PBEsol ΔSCF on r2SCAN+rVV10 geometries run on bare bixbyite In2O3(111), O atom (bonded to H and C; donating an H bond to O) of intact adsorbed acetic acid, coverage 0.56 per nm² (remark: not checked against measurements; at best metastable, as a reacted form is lower) finished: change in oxygen 1s binding energy from that of oxygen bonded to hydrogen and carbon in AcOH vapor = -3.05 eV
RPBE on rescaled rev-vdW-DF2 geometries run on subsurface interstitial C under the Ni-terminated δ-Ni2Si(100) surface, axis convention b < a < c, θ(C) = 1.9 nm⁻², preferred site 0–2.15 Å deep (remark: the same calculation in rev-vdW-DF2 missed its lab check on pure metals) finished: energy relative to the adsorbed state C* = 0.54 eV
DFT-HSE06 run on rutile stannic oxide, Mn replacing Sn (Mn_Sn), charge +1, spin 2, about C2v symmetry, nucleus: O with 1 Mn at 2.05 Å and 2 Sn at 2.25 Å, 2.05 Å from the atom with the most spin finished: isotropic hyperfine interaction with the oxygen-17 nucleus = -13.5 MHz, electron–nuclear dipolar coupling constant T for ¹⁷O (A∥ = A_iso + 2T) = -32.0 MHz, ¹⁷O C_Q = -12.1 MHz, η_EFG = 0.26, Voronoi atomic spin population ρ = 0.858 electrons, integrated s spin density inside the atomic PAW sphere = 0.013 electrons
RPBE run on threefold-coordinated Si atom bonded to two Si and one O, close to the HfSiO4/Si(001) interface, 0.6 Å into the Si from interface 2, the lower (001) face of Si against HfSiO4, total charge 0, reaction: Si-Cl + H2O → Si-OH + HCl (remark: one path at one site in one model; not checked against measurements) finished: E_IS − [E(neutral passivated site) + E(H2O, gas)] = -0.08 eV, relative energy of the final state (zero = neutral passivated site alone + H2O gas) = 1.35 eV
RPBE//rev-vdW-DF2 run on decomposition of SiBrI* to SiI* and Br* on the Sc/Si-terminated (010) surface of ScSi indexed with c < a < b (remark: no saddle was found on the path; further bonds break past the saddle) finished: maximum energy along the proposed reaction path, relative to the adsorbed reactant = 0.14 eV
rev-vdW-DF2 run on monolayer H-MoTe2 on a polar monolayer of CuBiP2S6, √3×√3 on 1×1 cells, rotated by 30°, the polar layer strained to fit, the polar layer's dipole towards H-MoTe2, which lies on its side with the Cu (remark: not checked against measurements) finished: change in electrostatic potential from the vacuum below to the vacuum above = 0.345 V
RPBE run on regular hafnium–oxygen bond near the interface of HfO2 on silicon(001), 1.7 Å into the amorphous HfO2 from interface 1, the upper (001) face of Si against HfO2, total charge 0, reaction: among the atoms of Hf-O + HF, a step that breaks Si-O, O-Hf, O-H and Hf-F and forms Si-F, O-H and O-Hf (remark: one path at one site in one model; an end point may not be fully relaxed; not checked against measurements) finished: E_FS − E_IS = 1.40 eV
HSE06 on r2SCAN geometries run on amorphous indium zinc oxide with an atomic In:Zn ratio of 1:5, O atom (bonded to 1 In and 2 Zn; to 1 In and 3 Zn without the defect; 1.69 Å from the defect) at interstitial H (charge -1; as a hydroxyl; nearest metals Zn at 2.4 Å, Zn at 2.4 Å, In at 2.6 Å, Zn at 2.7 Å and In at 2.9 Å) (remark: such values missed their lab check; a learned potential made the glass; it may ionize in a larger cell; metals trap two of the electrons, and in HSE06 such forms are almost never as stable as charge +1) finished: ¹⁷O quadrupole coupling C_Q (eQV_zz/h) = -3.40 MHz
HSE06 on r2SCAN geometries run on amorphous In-Ga-Zn oxide (In:Ga:Zn = 1:3:2), Ga atom (bonded to 5 O at 1.85 to 2.16 Å), defect-free, quenched sample 8 (remark: such values missed their lab check; a learned potential made the glass) finished: ⁷¹Ga QCC (C_Q) = 17.0 MHz
DFT-r2SCAN run on B solute at the fcc Cu Σ3 (112)[1-10] STGB, at interstitial sites, 3.19 atoms nm⁻² of solute (remark: the solute changed the boundary's structure) finished: smallest distance between an boron atom and any copper atom = 2.03 Å, boron solute charge by Bader partitioning = -0.33 e, dilation normal to the GB plane relative to the clean GB = 0.25 Å
r2SCAN+rVV10 run on substrate-free Hf0.5Zr0.5O2 film 6 cation layers thick, cut parallel to the (-111) plane of the monoclinic P21/c crystal, Hf and Zr in alternate planes, with 2 H2O taken up on each face, doped with 2 La for Hf and 1 O vacancy per 44 Å² cell, dopants in the middle layers (remark: not checked against measurements; sensitive to the arrangement of H; the k-mesh can miss a band edge) finished: IE at the face with the higher vacuum level in the undoped film = 6.38 eV, ionisation potential at the surface with the lower vacuum level before doping = 6.66 eV, EA, face with the higher undoped vacuum level = 2.69 eV, electron affinity on the side that had the lower vacuum level in the undoped film = 2.96 eV, theoretical bandgap (counting any surface states) = 3.69 eV
PBEsol ΔSCF on HSE06 geometries run on model 3 of the SiO2/Si(001) interface, Si atom (bonded to 4 Si at 2.31 to 2.36 Å; 2.4 Å from the defect's centre; 4.8 Å into the Si from the interface) at a Si vacancy (charge +1; spin moment 1 μB; 3.4 Å into the Si from the interface) in a stack (remark: atoms' shifts narrowly missed their lab check; one small model of the interface; the mean of any spin-split line; atoms move off their sites; the defect has rebonded away from its first site; the frozen core made Si's shifts 12% too large in test molecules) finished: defect-induced shift in the Si 2p binding energy of the same atom = 0.17 eV
B3LYP-D4/C-PCM with no outer waters run on aqueous-phase [Ru(C2H3O2)(OH)(H2O)4], octahedral, singlet, ligand bound by 1 carboxyl O; ligand, in any protonation state: acetate finished: O-H bond distance (most positive H) = 0.971 Å, ZPVE = 429.0 kJ mol⁻¹, CN_Ru = 6
PBE0-D3(BJ)//ωB97X-D3(BJ) run on the reactant complex of the gas-phase oxidative addition TaHCp2 + N2H4 → TaH(NH2)2Cp2, triplet (remark: not checked against measurements; strong spin-orbit coupling is left out) finished: enthalpy relative to the separated reactants at 298 K = -19.3 kJ mol⁻¹
DFT-r2SCAN run on interstitial H in amorphous In-Sn-Zn-O with an In:Sn:Zn atomic ratio of 3:1:2, mean across sites, E_F at CBM, reservoir ½H2 (remark: a learned potential made the glass; not checked against measurements) finished: energy of formation for charge state +1 = -1.25 eV, formation energy E_f of the -1 charge state (-1 state restricted to the hydride) = 1.46 eV
transition-state theory with Eckart tunneling on PW6B95-D3(BJ)//ωB97X-D3(BJ) run on gas-phase silylation Ir(acac)(CO)2 + Si2Cl6 → Ir(SiCl3)(CO)2 + SiCl3OC(CH3)(CHC(CH3)(O)), acac: acetylacetonate (remark: not checked against measurements; part of the path wasn't followed, so the barrier may be higher; the pair may be trapped as a complex) finished: log₁₀[k_∞(100 °C)/(cm³ molec⁻¹ s⁻¹)] = -32.4, log₁₀[k_∞(200 °C)/(cm³ molec⁻¹ s⁻¹)] = -28.9, log₁₀[k_∞(300 °C)/(cm³ molec⁻¹ s⁻¹)] = -26.6, log₁₀[k_∞(400 °C)/(cm³ molec⁻¹ s⁻¹)] = -24.9
r2SCAN+rVV10//rev-vdW-DF2 run on AlClI2* → AlClI* + I* on the Al-terminated Ni2Al3(10-11) surface (remark: the same calculation in rev-vdW-DF2 missed its lab check) finished: barrier height from the adsorbed reactant to the transition state = 0.31 eV, transition-state energy relative to the gas-phase reactant = -2.63 eV
r2SCAN+rVV10 run on α-AlF3(01-12) plus one AlF3 unit, ligand transfer F* + AlCl(CH3)2 → Cl* + AlF(CH3)2, which hands Cl to the added Al atom (originally bonded to 5 F; already with 1 Cl in place of as many F), 1.92 nm² surface cell (remark: not checked against measurements) finished: adsorption energy E_ads prior to reaction, with negative values for exothermic adsorption = -2.21 eV, net reaction energy including product desorption, relative to the separated reactants = 0.33 eV, reaction energy from the separated reactants to the adsorbed products, before desorption = -2.49 eV, energy change on desorption of the gaseous product = 2.82 eV
DFT-r2SCAN run on O diffusion along the coincidence interface of Mo(110) with N-terminated wurtzite AlN(000-1), domain-matched at 6:5 surface unit cells, 19.5° twist, AlN carrying strains of 1.4% and -0.6% (remark: this method missed its lab check; an idealized interface) finished: energy penalty for substitutional occupancy by O relative to its most stable state there = 0.00 eV, energy difference between interstitial O and the most stable state of O there = 0.27 eV
CCSD(T)//ωB97X-D3(BJ) run on gas-phase dissociative ionization e⁻ + LaCl2(NEtMe) → LaCl2⁺ + NEtMe + 2 e⁻ (remark: not checked against measurements) finished: thermodynamic energy threshold E_thr at 0 K = 9.82 eV
PBEsol on r2SCAN geometries run on Y interstitial in a-Hf41Si11N48, seeded in the largest open-volume sites and relaxed, site-averaged (remark: not checked against measurements; a learned potential made the glass) finished: solution energy relative to bulk Y = -0.59 eV
DFT-r2SCAN run on amorphous InGaZnO4 (cooled at 3 K/ps), O atom (bonded to 2 In, 1 Ga and 1 Zn; to 1 In, 1 Ga and 1 Zn without the defect; 2.65 Å from the defect) at an O vacancy with one H 3.7 Å away (charge -1; as H on metal; the missing O was bonded to 1 In, 1 Ga and 2 Zn; the metals nearest to the vacant site are Ga at 1.2 Å, Ga at 1.7 Å, Ga at 2.8 Å, Zn at 3.0 Å and In at 3.3 Å) (remark: such values missed their lab check; a learned potential made the glass; it may ionize in a larger cell; metals trap two of the electrons, and in HSE06 such forms are almost never as stable as charge +1) finished: ¹⁷O quadrupole coupling C_Q (eQV_zz/h) = -2.89 MHz, quadrupolar asymmetry = 0.78
r2SCAN with a full core hole run on amorphous gallium zinc oxide with an atomic Ga:Zn ratio of 2:1, O atom (neighbours Ga at 1.86 Å (which has 4 O), Ga at 1.87 Å (4 O), Ga at 1.89 Å (5 O)), defect-free, melt-quenched sample 5, broadened by 1 eV, energy scale aligned to the experimental peak of ZnO (remark: such values missed their lab check; a learned potential made the glass) finished: O K-edge XANES onset energy at σ = 0.25 Mb = 533.36 eV, center of gravity of the O K-edge absorption from 528 to 548 eV = 539.08 eV, O K-edge XAS peak position (1st of 2 peaks) = 534.8 eV, hν at the 2nd of 2 O K-edge absorption maxima = 537.6 eV
r2SCAN+rVV10 run on Cl-terminated Si0.5Ge0.5(100)-(2×1) with one Cl per dimer atom, etch step (*Si)GeCl3 + *Si-Cl → *Si-*Si + GeCl4(g), where the two that stay were already bonded before the step (GeCl4 leaving, with a neighbour's Cl; once the site has reacted with 2 HCl), at the Ge atom initially coordinated to three Cl at 2.15, 2.16 and 2.16 Å and one Si at 2.45 Å, breaking the 2.45 Å bond, 1.22 nm² supercell (remark: includes the strain of a crowded layer; may include the relief of strain in an etched pit; one random arrangement of the alloy) finished: ΔZPE (separated products minus reactants) = -0.05 eV
HISS run on interstitially incorporated C close to where the Al2O3 film meets the 4H-SiC(0001) substrate, depth 5.4 Å into 4H-SiC measured from interface 2, the (000-1) C face of 4H-SiC facing Al2O3, 1 C and 2 Si bonding partners at charge +2, 4 Si at charge -2 (remark: one site in one model; its depth differs with its charge; the same calculation in HSE06 missed its lab check) finished: disproportionation energy U_eff for 2 D^q → D^(q+1) + D^(q−1), q = +1 = 0.75 eV, disproportionation energy U_eff for 2 D^q → D^(q+1) + D^(q−1), q = 0 = 1.39 eV
optB88-vdW//rev-vdW-DF2 run on adlayer of iPr-dad on Al-terminated NiAl(100), 1.49 nm² cell, iPr-dad: 1,4-diisopropyl-1,4-diazabutadiene (remark: not checked against measurements; a forced packing, past saturation) finished: integral adsorption energy per adsorbate at 2.7 nm⁻² (negative if bound) = -2.72 eV
HSE06 on r2SCAN geometries run on Si in Fd-3m, S on Si's site at the 90° Shockley partial, Burgers vector 1/6⟨112⟩, line along ⟨110⟩, glide plane (111), core structure: glide set, with the single-period reconstruction, one defect per 15.4 Å of line (remark: the same calculation in r2SCAN missed its lab check; the clean core has a lower form, which was corrected for) finished: dislocation binding energy with the Fermi level at the middle of the band gap, positive if attractive, defect charge +1 in the bulk and 0 at the dislocation core = 1.46 eV, E_b to the dislocation (q = +1, E_b > 0 attractive) = 1.30 eV, E_b to the dislocation (q = 0, E_b > 0 attractive) = 1.81 eV
DD-r2SCAN run on hexagonal La2O3 in P-3m1, Sr on La's site, net spin 2 μB at charge +1 and 1 μB at charge 0 (remark: the same atoms are lower as another defect; such values missed their lab check) finished: 1D effective phonon energy ħΩ, charge +1, +1/0 CCD = 21 meV, lattice relaxation energy in charge state 0, starting from the relaxed structure of charge state +1 = 1.14 eV, electron–phonon coupling strength (Huang–Rhys factor) in charge state 0, from the geometry of charge state +1 = 43, 1D effective phonon energy ħΩ, charge 0, +1/0 CCD = 22 meV, free-to-bound emission linewidth at 0 K (electron capture in charge state +1) = 0.46 eV
r2SCAN+rVV10 run on a shorted capacitor of polar (Pca21) ZrO2 (111) between Ru(0001) electrodes, 6 cation planes thick, hcp Ru strained to fit the film, abrupt single-domain model, polarization counted from cubic fluorite, with 1/2 O added for each outermost cation at its top interface, polarized toward the top interface (remark: not checked against measurements) finished: E_z in the film (+z along the out-of-plane polarization) = 3.6 MV/cm
LDA on r2SCAN+rVV10 geometries run on orthorhombic (Pca2_1) HfO2(001) ferroelectric capacitor with Mo(110) electrodes at zero bias, 8 cation planes thick, bcc Mo strained to fit the film, abrupt single-domain model, polarization counted from cubic fluorite, with 1 O removed for each outermost cation at its top interface, polarized away from the top interface (remark: the same calculation in HSE06 missed its lab check) finished: electron barrier height for polarization directed away from the interface = 1.32 eV, n-type Schottky barrier with polarisation pointing towards the interface = 2.01 eV, hole barrier height for polarization directed away from the interface = 3.02 eV, φ_Bp at the interface where P points from the film into the electrode = 2.32 eV
LDA on PBEsol geometries run on vanadium disilicide (VSi2) in P6222, random distribution of silicon vacancies, 18% Si-site defects, equivalent to 12.2 in every 100 lattice sites, spins initialized ferromagnetically (remark: the lattice partly rebuilt itself on relaxing; a cell changed shape, which a film might not allow) finished: mean absolute value of the on-site magnetic moments m_i = 0.00 μ_B, largest local magnetic moment magnitude = 0.01 μ_B
rev-vdW-DF2 run on dissociation of adsorbed SiHCl2 into adsorbed SiCl2 and H on Rh(100) (remark: not checked against measurements) finished: ΔE_r (each adsorbed species calculated separately) = -0.77 eV